{"compound": "CsBe4Bi3", "space_group": "P4/mmm", "method": "GGA-PBEsol", "lowest optical-branch frequency at the BZ center (negative for an imaginary mode) [cm-1]": -77.60}
{"compound": "Mg5FeNi2O8", "space_group": "P4/mmm", "method": "GGA-PBEsol", "remark": "not the ground state", "lowest optical-branch frequency at the BZ center (negative for an imaginary mode) [cm-1]": 145.7}
{"compound": "Zr4CrCN4", "space_group": "I4mm", "method": "SevenNet-l3i5 (machine-learned potential)", "lowest optical-branch frequency at the BZ center (negative for an imaginary mode) [cm-1]": -132.6}
{"compound": "Pt3Pd2In", "space_group": "Fddd", "method": "PET-OMAD-S (machine-learned potential)", "lowest optical-branch frequency at the BZ center (negative for an imaginary mode) [cm-1]": 59.36}
{"compound": "RuNi2Al3", "space_group": "P4/mmm", "method": "SevenNet-l3i5 (machine-learned potential)", "lowest optical-branch frequency at the BZ center (negative for an imaginary mode) [cm-1]": 92.93}
{"compound": "Ba2Ag2HfS5", "space_group": "C2/m", "method": "PET-MAD-S 1.6 (machine-learned potential)", "lowest optical-branch frequency at the BZ center (negative for an imaginary mode) [cm-1]": 26.26}
{"compound": "SnCdS2", "space_group": "P-3m1", "method": "PET-OMat-S (machine-learned potential)", "lowest optical-branch frequency at the BZ center (negative for an imaginary mode) [cm-1]": 37.58}
{"compound": "YTaN2O", "space_group": "C2/m", "method": "MACE-MPA-0 (machine-learned potential)", "lowest optical-branch frequency at the BZ center (negative for an imaginary mode) [cm-1]": -142.3}